DFT results

formula  space group  method  remark  result
tetragonal Mg2HgZnSe4  I-4  PET-OMat-S (machine-learned potential)  -  transverse speed of sound in a polycrystal 1.929 km/s; elastic Debye temperature 214.7 K
monoclinic HfZrTaNbSn2  C2  DFT (PBEsol)  -  transverse speed of sound in a polycrystal 1.985 km/s; elastic Debye temperature 243.2 K
triclinic Ba2CaB2Se3S3  P1  PET-OMAD-S (machine-learned potential)  -  transverse speed of sound in a polycrystal 2.015 km/s; elastic Debye temperature 229.8 K
Sr3Ca3Ga4P8  C2  MACE-MPA-0+D3(BJ) (machine-learned potential)  -  transverse speed of sound in a polycrystal 2.886 km/s; elastic Debye temperature 336.7 K
rhombohedral MgCr5Te6Se2  R3m  SevenNet-0 (machine-learned potential)  -  transverse speed of sound in a polycrystal 1.607 km/s; elastic Debye temperature 182.3 K
orthorhombic Cu2HgSnSe2S2  Fmm2  MACE-MPA-0 (machine-learned potential)  -  transverse speed of sound in a polycrystal 1.750 km/s; elastic Debye temperature 204.0 K
monoclinic LaY5As5P  Cm  PET-MAD-S 1.6 (machine-learned potential)  -  transverse speed of sound in a polycrystal 3.112 km/s; elastic Debye temperature 349.5 K
orthorhombic SrCuFeCoF8  Cmm2  PET-OMat-S (machine-learned potential)  -  transverse speed of sound in a polycrystal 2.353 km/s; elastic Debye temperature 325.4 K
Hf4Pt4AlInSb2  I-4  DFT (PBEsol)  -  transverse speed of sound in a polycrystal 2.312 km/s; elastic Debye temperature 281.1 K; hole mass (harmonic mean over directions) 0.493 m_e
rhombohedral AlIn2Ga3PAs5  R3  PET-OMat-S (machine-learned potential)  -  transverse speed of sound in a polycrystal 2.626 km/s; elastic Debye temperature 296.8 K
monoclinic Nb2Mo2WAl  Cm  PET-OMat-S (machine-learned potential)  -  transverse speed of sound in a polycrystal 2.521 km/s; elastic Debye temperature 330.7 K
tetragonal TaV3Mn2Os2  I4mm  MACE-MPA-0 (machine-learned potential)  -  transverse speed of sound in a polycrystal 2.790 km/s; elastic Debye temperature 391.7 K
monoclinic LuScTaNbO8  P2  SevenNet-0 (machine-learned potential)  -  transverse speed of sound in a polycrystal 2.846 km/s; elastic Debye temperature 410.9 K
monoclinic Ba3Sr2CaO6  C2  rigid-ion Morse (force field)  -  transverse speed of sound in a polycrystal 2.563 km/s; elastic Debye temperature 323.0 K
Ca2CdAsSb  Cmc21  DFT (PBEsol)  -  transverse speed of sound in a polycrystal 2.294 km/s; elastic Debye temperature 253.2 K
cubic Y3NpSb4  Pm-3m  PET-OMat-S (machine-learned potential)  -  transverse speed of sound in a polycrystal 2.138 km/s; elastic Debye temperature 227.5 K
orthorhombic La2Pd2Si3Ge  Amm2  PET-OMat-S (machine-learned potential)  -  transverse speed of sound in a polycrystal 2.655 km/s; elastic Debye temperature 324.0 K
SnPbSi6C4Ge4  Amm2  MACE-MPA-0 (machine-learned potential)  doubtful: it relaxed to a cell whose proportions differ from the given one's by over 8%  transverse speed of sound in a polycrystal 2.109 km/s; elastic Debye temperature 275.0 K
orthorhombic MgTa2Se4  Pnnm  SOGGA  -  transverse speed of sound in a polycrystal 2.438 km/s; elastic Debye temperature 297.7 K
orthorhombic Nb3V2W3  Cmmm  DFT (r2SCAN)  -  transverse speed of sound in a polycrystal 1.919 km/s; elastic Debye temperature 256.9 K
Sr4Ca4Si3Ge  I4mm  SevenNet-l3i5 (machine-learned potential)  -  transverse speed of sound in a polycrystal 2.311 km/s; elastic Debye temperature 242.7 K
trigonal LiMnIrO6  P312  DFT (PBEsol)  doubtful  transverse speed of sound in a polycrystal 2.490 km/s; elastic Debye temperature 375.6 K
tetragonal LaY3Sc4Pt8  I4/mmm  PET-MAD-S 1.6 (machine-learned potential)  -  transverse speed of sound in a polycrystal 1.637 km/s; elastic Debye temperature 203.2 K
monoclinic Ca3LaInSnGe4  Pm  SevenNet-l3i5 (machine-learned potential)  -  transverse speed of sound in a polycrystal 1.909 km/s; elastic Debye temperature 217.5 K
trigonal LaScCu2Ni2  P-3m1  PET-OMat-S (machine-learned potential)  -  transverse speed of sound in a polycrystal 1.654 km/s; elastic Debye temperature 214.7 K
monoclinic Rb4TeSSe4  Cm  DFT (r2SCAN)  -  transverse speed of sound in a polycrystal 1.477 km/s; elastic Debye temperature 149.4 K
orthorhombic Mg4Ag2InGaS8  Amm2  PET-OMat-S (machine-learned potential)  -  transverse speed of sound in a polycrystal 2.343 km/s; elastic Debye temperature 274.4 K
monoclinic FeRu2Co5Ni2  Cm  MACE-MPA-0 (machine-learned potential)  -  transverse speed of sound in a polycrystal 3.204 km/s; elastic Debye temperature 469.7 K
monoclinic LaTl2BiSe4  P2/m  DFT (PBEsol)  -  transverse speed of sound in a polycrystal 1.667 km/s; elastic Debye temperature 178.3 K
monoclinic Mg4Pt2AgPd5  C2/m  MACE-MPA-0 (machine-learned potential)  -  transverse speed of sound in a polycrystal 2.148 km/s; elastic Debye temperature 283.6 K
Ta6Ag3Au  Amm2  SevenNet-l3i5 (machine-learned potential)  -  transverse speed of sound in a polycrystal 1.619 km/s; elastic Debye temperature 206.6 K
La2YScO6  R3  DFT (r2SCAN)  -  transverse speed of sound in a polycrystal 2.959 km/s; elastic Debye temperature 399.3 K